First-principles data

* Cl⁻ production by DEA to gas-phase MnCl(CO)4 with Mn(CO)4 as the neutral fragment: PBE0-D3(BJ)//ωB97X-D3(BJ) (remark: not checked against measurements; a ground state's spin is unsure) 0 K thermochemical threshold energy 0.18 eV
* gas-phase electron-impact dissociative ionization CF3CN + e⁻ → N⁺ + CF3C + 2e⁻, parent molecule: trifluoroacetonitrile: CCSD(T)//ωB97X-D3(BJ) 0 K thermochemical threshold energy 23.62 eV
* the gas-phase dissociative ionization e⁻ + Si(OH)2 → Si(OH)⁺ + OH + 2 e⁻: ωB97M-V//ωB97X-D3(BJ) (remark: not checked against measurements) 0 K thermochemical threshold energy 11.84 eV
* the gas-phase dissociative ionization e⁻ + 1,3,5-C6H3F3 → C6H2F3 (SMILES Fc1[c]c(F)cc(F)c1) + H⁺ + 2 e⁻, parent molecule: 1,3,5-trifluorobenzene: ωB97M-V//ωB97X-D3(BJ) 0 K thermochemical threshold energy 18.56 eV
* gas-phase dissociative electron attachment e⁻ + MoCpCl(CO) → MoCp(CO) + Cl⁻: B2GP-PLYP-D3(BJ)//ωB97X-D3(BJ) (remark: not checked against measurements; a ground state's spin is unsure; spin-contaminated) 0 K thermochemical threshold energy 0.92 eV
* gas-phase electron–NbI4 collision process yielding the NbI3⁺ fragment ion, a neutral I atom and 2 free electrons: B2GP-PLYP-D3(BJ)//ωB97X-D3(BJ) (remark: not checked against measurements; includes a large, rough spin-orbit shift) 0 K thermochemical threshold energy 10.28 eV
* fragmentation of an isolated SiH(NiPr2) molecule into SiH⁻ and NiPr2 upon electron attachment: B2GP-PLYP-D3(BJ)//ωB97X-D3(BJ) (remark: not checked against measurements) 0 K thermochemical threshold energy 2.89 eV
* gas-phase dissociative ionization e⁻ + WF5(OSiMe3) → WF4(OSiMe3)⁺ + F + 2 e⁻: r²SCAN-D4//ωB97X-D3(BJ) (remark: not checked against measurements) 0 K thermochemical threshold energy 12.40 eV
* reaction CuHF(g) + e⁻ → CuF⁺(g) + H⁻(g) + e⁻: ωB97M-V//ωB97X-D3(BJ) (remark: not checked against measurements) 0 K thermochemical threshold energy 11.49 eV
* the gas-phase dissociative ionization e⁻ + Mo(cod)(CO)2 → Mo(cod)(CO) + CO⁺ + 2 e⁻, cod: 1,5-cyclooctadiene: PBE0-D3(BJ)//ωB97X-D3(BJ) (remark: not checked against measurements) 0 K thermochemical threshold energy 16.05 eV
* reaction POBr(g) + e⁻ → PO⁺(g) + Br⁻(g) + e⁻: PBE0-D3(BJ)//ωB97X-D3(BJ) (remark: not checked against measurements) 0 K thermochemical threshold energy 8.50 eV
* gas-phase dissociative electron attachment e⁻ + AlMe2(NSi2H6) → AlMe2 + NSi2H6⁻: ωB97M-V//ωB97X-D3(BJ) (remark: not checked against measurements) 0 K thermochemical threshold energy 2.07 eV
* gas-phase electron-impact dissociative ionization IrCl(NH2) + e⁻ → NH2⁺ + IrCl + 2e⁻: r²SCAN-D4//ωB97X-D3(BJ) (remark: not checked against measurements; a ground state's spin is unsure) 0 K thermochemical threshold energy 14.66 eV
* reaction CoOBr2(g) + e⁻ → CoBr2⁺(g) + O⁻(g) + e⁻: r²SCAN-D4//ωB97X-D3(BJ) (remark: not checked against measurements; a ground state's spin is unsure) 0 K thermochemical threshold energy 11.01 eV
* gas-phase DEA reaction CF3CF=CHF + e⁻ → CHFCFCF2 + F⁻, parent molecule: (Z)-1,2,3,3,3-pentafluoropropene: B2GP-PLYP-D3(BJ)//ωB97X-D3(BJ) (remark: not checked against measurements) 0 K thermochemical threshold energy 1.64 eV
* reaction NH2OH(g) + e⁻ → H2NO⁺(g) + H⁻(g) + e⁻, parent molecule: hydroxylamine: CCSD(T)//ωB97X-D3(BJ) (remark: not checked against measurements) 0 K thermochemical threshold energy 11.58 eV